Calculated properties

1. Ga<sub>2</sub>InNi<sub>6</sub>Mn<sub>3</sub> [P-3m1, #164], +2.4% biaxial strain in the (0001) plane: PBE lattice strain Δd/d<sub>0</sub> of the (0001) planes -1.442 %
2. Mg4CdZnO6 [P-3m1]: PW91 calculated smallest direct gap 2.297 eV
3. rock-salt ScN [Fm-3m, #225], +2.4% biaxial strain in the (001) plane, other dimensions held: PET-MAD-S 1.6 (machine-learned potential) energy difference ΔE with respect to the unstrained lattice 18.60 meV per atom, direction-averaged in-plane stress σ<sub>ip</sub> (positive for tension) 10.31 GPa
4. HgMgSe<sub>2</sub> [R3m, #160]: SevenNet-l3i5 (machine-learned potential) heat of formation -0.7 eV/atom
5. VNbTa<sub>2</sub>O<sub>10</sub> [Pm, #6]: PBE (remark: doubtful) CBM effective mass 1.98 m_e
6. Ti<sub>2</sub>Si<sub>3</sub>C<sub>3</sub>Sn<sub>2</sub> [P3m1, #156]: rev-vdW-DF2 heat of formation 0.3 eV/atom
7. CdZnO2 [R3m], -0.5% biaxial strain in the (11-20) plane: PBE lattice strain Δd/d<sub>0</sub> of the (11-20) planes 0.573 %
8. chalcopyrite GaCuSe<sub>2</sub>, +1.6% biaxial strain in the (001) plane, other dimensions held: PBEsol mean nearest-neighbour (NN) spacing 2.424 angstrom, shortest bond length from Ga to its first coordination sphere 2.458 angstrom, longest center-to-vertex distance in the Ga coordination polyhedron 2.458 angstrom
9. Cd7HgSe8 [Cm]: PBEsol mass density 5.927 g cm⁻³, mean nearest-neighbour (NN) spacing 2.638 angstrom, lattice constant a 14.09 angstrom, cell length b 8.625 angstrom, unit-cell parameter c 7.469 angstrom, angle between the a and c axes of the conventional cell 90.00 degrees
10. Mo<sub>3</sub>WO<sub>8</sub> [P-6m2, #187]: LDA CBM effective mass 0.64 m_e
11. ReHfS<sub>2</sub>Se<sub>2</sub> [P3m1, #156]: PBE+D3(BJ) volume 21 Å^3/atom
12. Pb3C2Ge [Imm2]: PBE+D3 (remark: without LO-TO splitting) ω<sub>max</sub>(Γ) 456 cm-1
13. TaTiC<sub>2</sub> [P6<sub>3</sub>mc, #186]: PBEsol mass density 8.755 g cm⁻³, mean nearest-neighbour (NN) spacing 2.072 angstrom, lattice constant a 3.606 angstrom, unit-cell parameter c 8.516 angstrom, avg. NN distance at the Ta site (4 neighbors) 2.111 angstrom
14. In2GaAlO6 [P-6m2], at 4 GPa: LDA CBM effective mass 0.26 m_e
15. Ti<sub>3</sub>Zr<sub>2</sub>N<sub>5</sub> [R-3m, #166], -0.5% biaxial strain in the (0001) plane: PBE calculated band-gap energy 0.0 eV
16. Ge2SbGaTe5 [P3m1], at 1 GPa: rev-vdW-DF2 calculated band-gap energy 0.0 eV